Calculated properties

1. the gas-phase ligand exchange ScHBr2 + BH3 → ScH2Br + BH2Br: collision-limit rate theory on ωB97M-V//ωB97X-D3(BJ) (remark: not checked against measurements; no saddle was found, and the real rate may be far lower; the pair may be trapped as a complex) decadic logarithm of an upper limit on the reaction rate constant in cm³ per molecule per second at 100 °C in the high-pressure limit -27.6, decadic logarithm of an upper limit on the reaction rate constant in cm³ per molecule per second at 200 °C in the high-pressure limit -23.6, decadic logarithm of an upper limit on the reaction rate constant in cm³ per molecule per second at 300 °C in the high-pressure limit -20.9, decadic logarithm of an upper limit on the reaction rate constant in cm³ per molecule per second at 400 °C in the high-pressure limit -19.0
2. gas-phase reaction between Ta(CH3)3Cl2 and SiCl3 yielding Ta(CH3)3Cl and SiCl4 by abstraction: collision-limit rate theory on PW6B95-D3(BJ)//ωB97X-D3(BJ) (remark: not checked against measurements; no saddle was found, and the real rate may be far lower; a second search found a slower path, over a saddle; strong spin-orbit coupling is left out) decadic logarithm of an upper limit on the reaction rate constant in cm³ per molecule per second at 100 °C in the high-pressure limit -9.6, decadic logarithm of an upper limit on the reaction rate constant in cm³ per molecule per second at 200 °C in the high-pressure limit -9.6, decadic logarithm of an upper limit on the reaction rate constant in cm³ per molecule per second at 300 °C in the high-pressure limit -9.5, decadic logarithm of an upper limit on the reaction rate constant in cm³ per molecule per second at 400 °C in the high-pressure limit -9.5
3. the gas-phase ligand exchange NbH3Cl2 + AlH3 → NbH4Cl + AlH2Cl: collision-limit rate theory on PW6B95-D3(BJ)//ωB97X-D3(BJ) (remark: not checked against measurements; no saddle was found, and the real rate may be far lower; the pair may be trapped as a complex) decadic logarithm of an upper limit on the reaction rate constant in cm³ per molecule per second at 100 °C in the high-pressure limit -15.1, decadic logarithm of an upper limit on the reaction rate constant in cm³ per molecule per second at 200 °C in the high-pressure limit -13.6, decadic logarithm of an upper limit on the reaction rate constant in cm³ per molecule per second at 300 °C in the high-pressure limit -12.6, decadic logarithm of an upper limit on the reaction rate constant in cm³ per molecule per second at 400 °C in the high-pressure limit -11.9
4. protolytic elimination of HCl from RhHCl2 + H2 to form RhH2Cl in the gas phase: collision-limit rate theory on ωB97M-V//ωB97X-D3(BJ) (remark: this method missed its lab check on rates; no saddle was found, and the real rate may be far lower; one step's saddle wasn't found in DFT; the pair may lose H2 instead; needs a change of spin, so may be far slower) upper bound on log10(k_∞/cm³ molecule⁻¹ s⁻¹) on the singlet surface at 100 °C -10.3, upper bound on log10(k_∞/cm³ molecule⁻¹ s⁻¹) on the singlet surface at 200 °C -9.9, upper bound on log10(k_∞/cm³ molecule⁻¹ s⁻¹) on the singlet surface at 300 °C -9.7, upper bound on log10(k_∞/cm³ molecule⁻¹ s⁻¹) on the singlet surface at 400 °C -9.5
5. ligand redistribution Sc(C2H5)Cl2(g) + Zn(C2H5)2(g) → Sc(C2H5)2Cl(g) + Zn(C2H5)Cl(g): collision-limit rate theory on CCSD(T)//ωB97X-D3(BJ) (remark: not checked against measurements; no saddle was found, and the real rate may be far lower) decadic logarithm of an upper limit on the reaction rate constant in cm³ per molecule per second at 100 °C in the high-pressure limit -18.9, decadic logarithm of an upper limit on the reaction rate constant in cm³ per molecule per second at 200 °C in the high-pressure limit -16.9, decadic logarithm of an upper limit on the reaction rate constant in cm³ per molecule per second at 300 °C in the high-pressure limit -15.6, decadic logarithm of an upper limit on the reaction rate constant in cm³ per molecule per second at 400 °C in the high-pressure limit -14.7
6. abstraction reaction OH + Sn(N(CH3)2)4 → Sn(CH3NCH2)(N(CH3)2)3 + H2O (gas phase): collision theory for hard spheres 5 Å across (remark: not checked against measurements; no saddle was found, and the real rate may be far lower) decadic logarithm of an upper limit on the reaction rate constant in cm³ per molecule per second at 100 °C in the high-pressure limit -9.3, decadic logarithm of an upper limit on the reaction rate constant in cm³ per molecule per second at 200 °C in the high-pressure limit -9.2, decadic logarithm of an upper limit on the reaction rate constant in cm³ per molecule per second at 300 °C in the high-pressure limit -9.2, decadic logarithm of an upper limit on the reaction rate constant in cm³ per molecule per second at 400 °C in the high-pressure limit -9.1
7. ligand redistribution Nb(CH3)2F3(g) + Al(CH3)3(g) → Nb(CH3)3F2(g) + Al(CH3)2F(g): collision theory for hard spheres 5 Å across (remark: not checked against measurements; no saddle was found, and the real rate may be far lower) decadic logarithm of an upper limit on the reaction rate constant in cm³ per molecule per second at 100 °C in the high-pressure limit -9.5, decadic logarithm of an upper limit on the reaction rate constant in cm³ per molecule per second at 200 °C in the high-pressure limit -9.5, decadic logarithm of an upper limit on the reaction rate constant in cm³ per molecule per second at 300 °C in the high-pressure limit -9.4, decadic logarithm of an upper limit on the reaction rate constant in cm³ per molecule per second at 400 °C in the high-pressure limit -9.4
8. ligand redistribution Al(C2H5)F2(g) + Zn(C2H5)2(g) → Al(C2H5)2F(g) + Zn(C2H5)F(g): collision-limit rate theory on PBE0-D3(BJ)//ωB97X-D3(BJ) (remark: not checked against measurements; no saddle was found, and the real rate may be far lower; one step's saddle wasn't found in DFT) decadic logarithm of an upper limit on the reaction rate constant in cm³ per molecule per second at 100 °C in the high-pressure limit -19.8, decadic logarithm of an upper limit on the reaction rate constant in cm³ per molecule per second at 200 °C in the high-pressure limit -17.6, decadic logarithm of an upper limit on the reaction rate constant in cm³ per molecule per second at 300 °C in the high-pressure limit -16.1, decadic logarithm of an upper limit on the reaction rate constant in cm³ per molecule per second at 400 °C in the high-pressure limit -15.1
9. the gas-phase protolysis AlCl3 + CH3SH → Al(CH3S)Cl2 + HCl: collision-limit rate theory on ωB97M-V//ωB97X-D3(BJ) (remark: this method missed its lab check on rates; no saddle was found, and the real rate may be far lower) decadic logarithm of an upper limit on the reaction rate constant in cm³ per molecule per second at 100 °C in the high-pressure limit -16.3, decadic logarithm of an upper limit on the reaction rate constant in cm³ per molecule per second at 200 °C in the high-pressure limit -14.9, decadic logarithm of an upper limit on the reaction rate constant in cm³ per molecule per second at 300 °C in the high-pressure limit -14.0, decadic logarithm of an upper limit on the reaction rate constant in cm³ per molecule per second at 400 °C in the high-pressure limit -13.4
10. protolytic elimination of HF from GaF3 + CH3CH2OH to form Ga(CH3CH2O)F2 in the gas phase: collision-limit rate theory on CCSD(T)//ωB97X-D3(BJ) (remark: the same calculation in ωB97M-V missed its lab check on rates; no saddle was found, and the real rate may be far lower; the pair may be trapped as a complex) decadic logarithm of an upper limit on the reaction rate constant in cm³ per molecule per second at 100 °C in the high-pressure limit -11.2, decadic logarithm of an upper limit on the reaction rate constant in cm³ per molecule per second at 200 °C in the high-pressure limit -11.0, decadic logarithm of an upper limit on the reaction rate constant in cm³ per molecule per second at 300 °C in the high-pressure limit -10.8, decadic logarithm of an upper limit on the reaction rate constant in cm³ per molecule per second at 400 °C in the high-pressure limit -10.6
11. gas-phase ligand exchange TiH2CpCl + SiH4 → TiH3Cp + SiH3Cl: collision-limit rate theory on CCSD(T)//ωB97X-D3(BJ) (remark: not checked against measurements; no saddle was found, and the real rate may be far lower; one step's saddle wasn't found in DFT) decadic logarithm of an upper limit on the reaction rate constant in cm³ per molecule per second at 100 °C in the high-pressure limit -27.7, decadic logarithm of an upper limit on the reaction rate constant in cm³ per molecule per second at 200 °C in the high-pressure limit -23.5, decadic logarithm of an upper limit on the reaction rate constant in cm³ per molecule per second at 300 °C in the high-pressure limit -20.8, decadic logarithm of an upper limit on the reaction rate constant in cm³ per molecule per second at 400 °C in the high-pressure limit -18.8
12. ligand redistribution Ta(CH3)4Cl(g) + Al(CH3)3(g) → Ta(CH3)5(g) + Al(CH3)2Cl(g): collision-limit rate theory on ωB97M-V//ωB97X-D3(BJ) (remark: not checked against measurements; no saddle was found, and the real rate may be far lower) decadic logarithm of an upper limit on the reaction rate constant in cm³ per molecule per second at 100 °C in the high-pressure limit -11.8, decadic logarithm of an upper limit on the reaction rate constant in cm³ per molecule per second at 200 °C in the high-pressure limit -11.2, decadic logarithm of an upper limit on the reaction rate constant in cm³ per molecule per second at 300 °C in the high-pressure limit -10.8, decadic logarithm of an upper limit on the reaction rate constant in cm³ per molecule per second at 400 °C in the high-pressure limit -10.5
13. the gas-phase protolysis HfF4 + CH3SH → Hf(CH3S)F3 + HF: collision-limit rate theory on ωB97M-V//ωB97X-D3(BJ) (remark: this method missed its lab check on rates; no saddle was found, and the real rate may be far lower) decadic logarithm of an upper limit on the reaction rate constant in cm³ per molecule per second at 100 °C in the high-pressure limit -23.1, decadic logarithm of an upper limit on the reaction rate constant in cm³ per molecule per second at 200 °C in the high-pressure limit -20.2, decadic logarithm of an upper limit on the reaction rate constant in cm³ per molecule per second at 300 °C in the high-pressure limit -18.3, decadic logarithm of an upper limit on the reaction rate constant in cm³ per molecule per second at 400 °C in the high-pressure limit -17.0
14. ligand redistribution AlH2(C2H5)(g) + BH3(g) → AlH3(g) + BH2CH2CH3(g): collision theory for hard spheres 5 Å across (remark: not checked against measurements; no saddle was found, and the real rate may be far lower; the pair may be trapped as a complex) decadic logarithm of an upper limit on the reaction rate constant in cm³ per molecule per second at 100 °C in the high-pressure limit -9.2, decadic logarithm of an upper limit on the reaction rate constant in cm³ per molecule per second at 200 °C in the high-pressure limit -9.1, decadic logarithm of an upper limit on the reaction rate constant in cm³ per molecule per second at 300 °C in the high-pressure limit -9.1, decadic logarithm of an upper limit on the reaction rate constant in cm³ per molecule per second at 400 °C in the high-pressure limit -9.1
15. protolytic elimination of HF from GaF3 + HBr to form GaBrF2 in the gas phase: collision theory for hard spheres 5 Å across (remark: not checked against measurements; no saddle was found, and the real rate may be far lower) decadic logarithm of an upper limit on the reaction rate constant in cm³ per molecule per second at 100 °C in the high-pressure limit -9.5, decadic logarithm of an upper limit on the reaction rate constant in cm³ per molecule per second at 200 °C in the high-pressure limit -9.5, decadic logarithm of an upper limit on the reaction rate constant in cm³ per molecule per second at 300 °C in the high-pressure limit -9.4, decadic logarithm of an upper limit on the reaction rate constant in cm³ per molecule per second at 400 °C in the high-pressure limit -9.4
16. the gas-phase abstraction Hf(N(CH3)2)4 + OH → Hf(CH3NCH2)(N(CH3)2)3 + H2O: collision theory for hard spheres 5 Å across (remark: not checked against measurements; no saddle was found, and the real rate may be far lower; the pair may be trapped as a complex) decadic logarithm of an upper limit on the reaction rate constant in cm³ per molecule per second at 100 °C in the high-pressure limit -9.3, decadic logarithm of an upper limit on the reaction rate constant in cm³ per molecule per second at 200 °C in the high-pressure limit -9.2, decadic logarithm of an upper limit on the reaction rate constant in cm³ per molecule per second at 300 °C in the high-pressure limit -9.2, decadic logarithm of an upper limit on the reaction rate constant in cm³ per molecule per second at 400 °C in the high-pressure limit -9.1